DFT results

BEEF-vdW against the same mixture relaxed again predicts that KTi6C4O4 in P21/m (compare: mixture) has an energy in BEEF-vdW above the mixture of its competing phases of 19 meV per atom.
BEEF-vdW against the same mixture relaxed again gives tetragonal In5 N3 Ni10 Pd5 in P4/mmm (compare: mixture) an energy in BEEF-vdW above the mixture of its competing phases of 63 meV per atom.
BEEF-vdW against the same mixture relaxed again gives orthorhombic As2 Nb1 Rb1 Si10 Ti4 Zr1 in Imm2 (compare: mixture) an energy in BEEF-vdW above the mixture of its competing phases of 41 meV per atom.
BEEF-vdW against the same mixture relaxed again predicts that ZrNb2C3 in C2/m (compare: mixture) has an energy in BEEF-vdW above the mixture of its competing phases of 17 meV per atom.
BEEF-vdW against the same mixture relaxed again gives Nb5Ge4 in P1 (compare: mixture) an energy in BEEF-vdW above the mixture of its competing phases of 95 meV per atom.
BEEF-vdW against the same mixture relaxed again predicts that monoclinic Hf6 K1 N8 in P2/m (compare: mixture) has an energy in BEEF-vdW above the mixture of its competing phases of 40 meV per atom.
BEEF-vdW against the same mixture relaxed again gives tetragonal Bi1 Sr2 in I4/mmm (compare: mixture) an energy in BEEF-vdW above the mixture of its competing phases of 17 meV per atom.
BEEF-vdW against the same mixture relaxed again predicts that cubic Ni2 Si1 Ta3 in Fd-3m (compare: mixture) has an energy in BEEF-vdW above the mixture of its competing phases of 78 meV per atom.
BEEF-vdW against the same mixture relaxed again predicts that cubic Al1 Au1 Zn1 in F-43m (compare: mixture) has an energy in BEEF-vdW above the mixture of its competing phases of 36 meV per atom.